Simulation summary

Formula  Symmetry  System  Method  Remark  Result  measured
Hg3SnS4  P-43m, #215  -  CAM-B3LYP+SOC  -  theoretical smallest direct gap 4.107 eV  -
InCu3AuAg  P3m1, #156  -  HSEsol  -  theoretical band gap 0.00 eV  -
MoWNbTa  Imm2, #44  -  PET-MAD-S 1.6 (machine-learned potential)  -  energy of formation -0.09 eV per atom  -
Pd2USi2  I4/mmm, #139  -  DFT (PBEsol)  -  density of states within about 0.4 eV of the Fermi level 1.488 states/eV per atom; largest spin moment on one atom 1.855 μB  ordered moment 1.9 μB (ThCr2Si2 type, for U, 8 K, elastic neutron scattering)
Co2O3  Cmcm, #63  -  PET-OMat-S (machine-learned potential)  not the ground state  volume 8.9 Å³ per atom  -
Pb2CPNIBr  Pm, #6  -  DFT (PBEsol)  -  volume 28.0 Å³ per atom  -
AgCuBi2O2Se2  P-4m2  -  LAK  -  mean electron mass 0.22 electron masses  -
Y4AsSb2Se  Imma, #74  Imma-type order, 46% pairs of dissimilar atoms  DFT (PBEsol)  -  volume 26.0 Å³ per atom  -
RhSr2BaO5  Immm, #71  -  PET-MAD-S 1.6 (machine-learned potential)  -  bulk modulus 112 GPa  -
La2VNiO6  R-3  -  hybrid DFT (HSE06)  not the ground state  theoretical band gap 2.76 eV  -
GaCo3  Pm-3m, #221  biaxial ε∥ = +2%, (001) plane  WC  -  orbital moment of the most magnetic element 0.097 μB  -
V2MoTe4  C2/m, #12  -  PET-OMat-S (machine-learned potential)  -  energy of formation -0.17 eV per atom  -
InPbCsCl6  P312, #149  biaxial ε∥ = -0.75%, (0001) plane  mBJ  -  theoretical band gap 4.84 eV  -
GaB2As3  P63mc, #186  biaxial ε∥ = +0.5%, (0001) plane  DFT (PBEsol)  -  volume 16.5 Å³ per atom  -
Na2La2AsCl5  I4/mmm  -  rev-vdW-DF2  doubtful: the gap is so narrow that the bands may be crossed or inverted  theoretical smallest direct gap 0.072 eV  -
NiIr2  P-3m1, #164  under biaxial strain of +1.5% in the (11-20) plane, other dimensions fixed  DFT (PBEsol)  -  density of states within about 0.2 eV of the Fermi level 1.384 states/eV per atom; mean Fermi velocity 3.708 10⁵ m/s; energy relative to the unstrained cell 13.60 meV/atom; mean in-plane stress, positive in tension 10.78 GPa  -